{"compound": "Co2PdPtCu4", "space_group": "P4mm", "system": "-0.75% biaxial strain in the (001) plane", "method": "MACE-MPA-0 (machine-learned potential)", "volume [Å³/atom]": 12.7}